Simulation summary

When a free-standing [110] nanowire (d = 0.56 nm) of Al2Pt in Fm-3m (6 atoms per unit cell, composition Al4Pt2) is calculated with RPBE on rescaled r²SCAN geometries (remark: not checked against measurements; partly reconstructed from the ideal cut), the E − E_bulk per atom at 0 K is 1.115 eV atom⁻¹ and the surface excess energy based on nominal area at 0 K is 1.42 J m-2.

We ran PBEsol on rescaled r²SCAN geometries on a freestanding 2.97 nm (110) film of AlOs in Pm-3m (14-layer slab) (remark: not checked against measurements) and found that its E − E_bulk per atom at 0 K is 0.153 eV atom⁻¹ and its surface excess energy based on nominal area at 0 K is 2.71 J m-2.

We ran PBEsol on rescaled r²SCAN geometries on a free-standing [010] nanowire (d = 0.99 nm) of PdSi in Pnma (18 atoms per unit cell, composition Pd9Si9) (remark: not checked against measurements) and found that its E − E_bulk per atom at 0 K is 0.668 eV atom⁻¹ and its surface excess energy based on nominal area at 0 K is 1.81 J m-2.

We ran RPBE on rescaled r²SCAN geometries on a freestanding 3.06 nm (11-20) film of WC in P-6m2 (21-layer slab) (remark: not checked against measurements) and found that its E − E_bulk per atom at 0 K is 0.152 eV atom⁻¹ and its surface excess energy based on nominal area at 0 K is 3.51 J m-2.

We ran RPBE on rescaled r²SCAN geometries on a free-standing [100] nanowire (d = 0.97 nm) of AlMo3 in Pm-3n (24 atoms per unit cell, composition Al6Mo18) (remark: not checked against measurements) and found that its E − E_bulk per atom at 0 K is 1.097 eV atom⁻¹ and its surface excess energy based on nominal area at 0 K is 2.76 J m-2.

When a free-standing [100] nanowire (d = 1.32 nm) of ZrSi2 in Cmcm (30 atoms per unit cell, composition Zr10Si20) is calculated with r²SCAN (remark: not checked against measurements; partly reconstructed from the ideal cut), the E − E_bulk per atom at 0 K is 0.553 eV atom⁻¹ and the surface excess energy based on nominal area at 0 K is 1.74 J m-2.

We ran r²SCAN on a free-standing [100] nanowire (d = 0.57 nm) of OsSi in Pm-3m (6 atoms per unit cell, composition Os3Si3) (remark: not checked against measurements; magnetic here, unlike the bulk, perhaps spuriously) and found that its E − E_bulk per atom at 0 K is 1.512 eV atom⁻¹ and its surface excess energy based on nominal area at 0 K is 2.74 J m-2.

When a freestanding 1.87 nm (01-11) film of Ta2N in P-3m1 (atomic layers: 24, termination: Ta on N (both surfaces), as-cut outer layer spacing: 0.18 Å) is calculated with RPBE on rescaled r²SCAN geometries (remark: not checked against measurements), the E − E_bulk per atom at 0 K is 0.149 eV atom⁻¹ and the surface excess energy based on nominal area at 0 K is 1.64 J m-2.

We ran PBEsol on rescaled r²SCAN geometries on a freestanding 1.16 nm (101) film of HfAl3 in I4/mmm (D0_22, 13-layer slab, both surfaces Al-terminated, cleavage plane 0.90 Å above the next Al plane) (remark: not checked against measurements; partly reconstructed from the ideal cut) and found that its formation energy per atom relative to the bulk compound at 0 K (chemical potential of excess atoms taken from aluminum metal) is 0.291 eV atom⁻¹ and its nominal-area surface energy γ (0 K, excess atoms at the chemical potential of bulk Al metal) is 1.60 J m-2.

We ran r²SCAN on a free-standing 2.31 nm thick (111) film of TiAl in P4/mmm (indices of the four-atom cell, 10 atomic layers) (remark: not checked against measurements; magnetic here, unlike the bulk, perhaps spuriously) and found that its E − E_bulk per atom at 0 K is 0.147 eV atom⁻¹ and its surface excess energy based on nominal area at 0 K is 1.69 J m-2.

When a free-standing 1.52 nm diameter [111] nanowire of Ir in Fm-3m (85 atoms per repeat) is calculated with PBEsol on rescaled r²SCAN geometries (remark: not checked against measurements), the E − E_bulk per atom at 0 K is 0.797 eV atom⁻¹ and the surface excess energy based on nominal area at 0 K is 3.44 J m-2.

When a free-standing 0.43 nm thick (10-11) film of NbSi2 in P6222 (11 atomic layers, both faces Si-terminated and cut 0.67 Å above the next Si layer) is calculated with PBEsol on rescaled r²SCAN geometries (remark: not checked against measurements; the relaxation wasn't fully converged), the formation energy per atom relative to the bulk compound at 0 K (chemical potential of excess atoms taken from silicon in the diamond structure) is 0.888 eV atom⁻¹ and the 0 K surface excess energy per nominal area with a diamond-cubic silicon reservoir for off-stoichiometric atoms is 2.11 J m-2.

When a free-standing 0.73 nm diameter [100] nanowire of Ni in Fm-3m (14 atoms per repeat) is calculated with GGA-PBEsol (remark: not checked against measurements), the E − E_bulk per atom at 0 K is 1.043 eV atom⁻¹ and the surface excess energy based on nominal area at 0 K is 2.94 J m-2.

We ran r²SCAN on a free-standing 0.56 nm diameter [2-1-10] nanowire of Cu2Al3 in P-3m1 (7 atoms per repeat, as Al4Cu3) (remark: not checked against measurements) and found that its formation energy per atom relative to the bulk compound at 0 K (chemical potential of excess atoms taken from copper metal) is 0.942 eV atom⁻¹ and its nominal-area surface energy γ (0 K, excess atoms at the chemical potential of bulk Cu metal) is 1.46 J m-2.

We ran RPBE on rescaled r²SCAN geometries on a free-standing [0001] nanowire (d = 0.74 nm) of Re in P63/mmc (13 atoms in one repeat length) (remark: not checked against measurements) and found that its E − E_bulk per atom at 0 K is 1.535 eV atom⁻¹ and its surface excess energy based on nominal area at 0 K is 3.04 J m-2.

When a freestanding 0.45 nm (100) film of HfN in Fm-3m (2-layer slab) is calculated with PBEsol on rescaled r²SCAN geometries (remark: not checked against measurements), the E − E_bulk per atom at 0 K is 0.555 eV atom⁻¹ and the surface excess energy based on nominal area at 0 K is 1.77 J m-2.

When a free-standing [100] nanowire (d = 0.47 nm) of ZrAl3 in I4/mmm (D0₂₃ structure, 4 atoms per repeat unit, composition Al3Zr) is calculated with r²SCAN (remark: not checked against measurements; magnetic here, unlike the bulk, perhaps spuriously), the E − E_bulk per atom at 0 K is 1.881 eV atom⁻¹ and the surface excess energy based on nominal area at 0 K is 2.05 J m-2.

When a freestanding 0.78 nm (10-10) film of TaSi2 in P6222 (11 atomic planes, both surfaces truncated at the Si plane 0.66 Å above the next Si plane) is calculated with r²SCAN (remark: not checked against measurements), the formation energy per atom relative to the bulk compound at 0 K (chemical potential of excess atoms taken from silicon in the diamond structure) is 0.476 eV atom⁻¹ and the 0 K surface excess energy per nominal area with a diamond-cubic silicon reservoir for off-stoichiometric atoms is 2.07 J m-2.

We ran r²SCAN on a free-standing 0.49 nm thick (111) film of Nb3Al in Pm-3n (7 atomic layers, both faces Al-terminated) (remark: not checked against measurements) and found that its formation energy per atom relative to the bulk compound at 0 K (chemical potential of excess atoms taken from aluminum metal) is 0.913 eV atom⁻¹ and its nominal-area surface energy γ (0 K, excess atoms at the chemical potential of bulk Al metal) is 2.03 J m-2.

We ran PBEsol on rescaled r²SCAN geometries on a freestanding 2.83 nm (001) film of Al3Os2 in I4/mmm (atomic layers: 20, termination: Al on Os (both surfaces), as-cut outer layer spacing: 1.26 Å) (remark: not checked against measurements) and found that its E − E_bulk per atom at 0 K is 0.099 eV atom⁻¹ and its surface excess energy based on nominal area at 0 K is 1.64 J m-2.

We ran r²SCAN on a free-standing [100] nanowire (d = 1.17 nm) of Al2Au in Fm-3m (36 atoms per unit cell, composition Al24Au12) (remark: not checked against measurements; partly reconstructed from the ideal cut) and found that its E − E_bulk per atom at 0 K is 0.569 eV atom⁻¹ and its surface excess energy based on nominal area at 0 K is 1.48 J m-2.

We ran r²SCAN on a free-standing 0.46 nm thick (0001) film of Ti in P63/mmc (2 atomic layers) (remark: not checked against measurements; magnetic here, unlike the bulk, perhaps spuriously) and found that its E − E_bulk per atom at 0 K is 0.842 eV atom⁻¹ and its surface excess energy based on nominal area at 0 K is 1.81 J m-2.

When a free-standing [0001] nanowire (d = 0.62 nm) of Al3Pt2 in P-3m1 (10 atoms per unit cell, composition Al6Pt4) is calculated with PBEsol on rescaled r²SCAN geometries (remark: not checked against measurements), the E − E_bulk per atom at 0 K is 1.174 eV atom⁻¹ and the surface excess energy based on nominal area at 0 K is 1.85 J m-2.

When a free-standing [10-10] nanowire (d = 0.79 nm) of IrAl3 in P63/mmc (24 atoms per unit cell, composition Al18Ir6) is calculated with r²SCAN (remark: not checked against measurements), the E − E_bulk per atom at 0 K is 0.882 eV atom⁻¹ and the surface excess energy based on nominal area at 0 K is 1.84 J m-2.